DFT results

| Formula | System | Theory | Remark | Initial-state O 1s binding energy relative to the average for oxygen in the defect-free film [eV] | ΔEB(O 1s, initial state) with respect to the same site in the defect-free cell [eV] |
|---|---|---|---|---|---|
| reduced-density amorphous InGaZnO4 (ρ = 5.24 g cm⁻³) | O atom (bonded to 2 Ga and 1 Zn; 1.83 Å from the defect) at interstitial H (charge +1; as a hydroxyl; nearest metals In at 2.6 Å, Zn at 2.6 Å, Ga at 2.7 Å, In at 2.8 Å and Zn at 2.8 Å) | r2SCAN | not checked against measurements; a learned potential made the glass; without the cell's charged background, about 0.2 eV higher per unit of positive charge; with the core hole its sign may differ | 0.30 | 0.56 |
| amorphous In-Ga-O with In:Ga = 1:2 | O atom (bonded to 1 In and 2 Ga; 3.88 Å from the defect) at interstitial H (charge +1; as a hydroxyl; nearest metals Ga at 2.5 Å, Ga at 2.6 Å, In at 2.7 Å, Ga at 2.7 Å and In at 2.9 Å) | r2SCAN | not checked against measurements; a learned potential made the glass; includes a lasting rearrangement of the glass; without the cell's charged background, about 0.2 eV higher per unit of positive charge; with the core hole its sign may differ | 0.32 | 0.12 |
| amorphous In-Ga-Zn-O (In:Ga:Zn = 1:3:2) | O atom (of a hydroxyl; neighbours Zn at 1.99 Å (which has 5 O), Zn at 2.01 Å (4 O); H at 0.969 Å; 0.97 Å from the defect) at interstitial H (charge -1; as a hydroxyl; nearest metals Zn at 2.4 Å, Zn at 2.5 Å, Zn at 2.8 Å, In at 2.9 Å and Ga at 2.9 Å) | r2SCAN | not checked against measurements; a learned potential made the glass; metals trap two of the electrons, and in HSE06 such forms are almost never as stable as charge +1; without the cell's charged background, about 0.2 eV higher per unit of positive charge; with the core hole its sign may differ | 0.32 | -0.38 |
| amorphous In-Ga-Zn-O (In:Ga:Zn = 2:1:1) | O atom (bonded to 2 In and 2 Ga; 3.24 Å from the defect) at interstitial H (charge -1; as a hydroxyl; nearest metals In at 2.8 Å, In at 2.8 Å, In at 2.9 Å, In at 3.0 Å and In at 3.1 Å) | r2SCAN | not checked against measurements; a learned potential made the glass; it may ionize in a larger cell; metals trap two of the electrons, and in HSE06 such forms are almost never as stable as charge +1; includes a lasting rearrangement of the glass; without the cell's charged background, about 0.2 eV higher per unit of positive charge; with the core hole its sign may differ | -0.17 | -0.46 |
| amorphous In-Ga-Zn-O (In:Ga:Zn = 1:1:4) | O atom (bonded to 1 Ga and 3 Zn; 3.42 Å from the defect) at interstitial H (charge +1; as a hydroxyl; nearest metals Zn at 2.3 Å, Zn at 2.5 Å, Zn at 2.5 Å, In at 2.6 Å and Ga at 2.7 Å) | r2SCAN | not checked against measurements; a learned potential made the glass; without the cell's charged background, about 0.2 eV higher per unit of positive charge; with the core hole its sign may differ | 0.69 | -0.03 |
| amorphous In-Ga-Zn-O (In:Ga:Zn = 2:1:2) | O atom (neighbours Ga at 1.79 Å (which has 4 O), Ga at 1.88 Å (3 O), Zn at 2.03 Å (6 O); 2.68 Å from the defect) at an O vacancy (charge 0; the missing O was bonded to 1 In and 2 Ga; nearest metals Ga at 1.2 Å, In at 1.9 Å, Ga at 2.1 Å, Ga at 3.3 Å and Zn at 3.4 Å) | r2SCAN | not checked against measurements; a learned potential made the glass; it may ionize in a larger cell; with the core hole its sign may differ | -0.13 | -0.53 |
| amorphous In-Ga-Zn-O (In:Ga:Zn = 3:1:2) | O atom (bonded to 2 In and 1 Ga; 3.99 Å from the defect) at interstitial H (charge +1; as a hydroxyl; nearest metals Zn at 2.3 Å, Ga at 2.4 Å, Zn at 2.7 Å, In at 2.8 Å and Ga at 2.9 Å) | r2SCAN | not checked against measurements; a learned potential made the glass; without the cell's charged background, about 0.2 eV higher per unit of positive charge; with the core hole its sign may differ | -0.35 | 0.05 |
| amorphous In-Ga-Zn-O (In:Ga:Zn = 2:1:3) | O atom (bonded to 1 In, 1 Ga and 1 Zn; 3.39 Å from the defect) at interstitial H (charge -1; as H on metal; nearest metals Zn at 1.6 Å, Zn at 1.7 Å, In at 2.9 Å, In at 3.1 Å and Zn at 3.3 Å) | r2SCAN | not checked against measurements; a learned potential made the glass; usually not the lowest form at this charge; without the cell's charged background, about 0.2 eV higher per unit of positive charge; with the core hole its sign may differ | -0.51 | 0.01 |